At the mBEEF level, UNi2Ge2 (I4/mmm) shows a near-Fermi-level density of states (DOS, window half-width ≈ 0.4 eV) of 0.809 states/eV per atom and a maximum site-projected spin moment of 2.300 Bohr magnetons. According to r²SCAN, YBa2Ag3O6 (P4/mmm) (at p = 8 GPa) has a near-Fermi-level density of states (DOS, window half-width ≈ 0.4 eV) of 0.101 states/eV per atom. At the GGA-PBEsol level, Nb3Co4Ge4 (Immm) shows a near-Fermi-level density of states (DOS, window half-width ≈ 0.4 eV) of 0.700 states/eV per atom. According to LDA, CrPt4 (P-1) (-3.6% isotropic strain within the (100) plane) has a near-Fermi-level density of states (DOS, window half-width ≈ 0.4 eV) of 1.157 states/eV per atom and a maximum site-projected spin moment of 1.966 Bohr magnetons.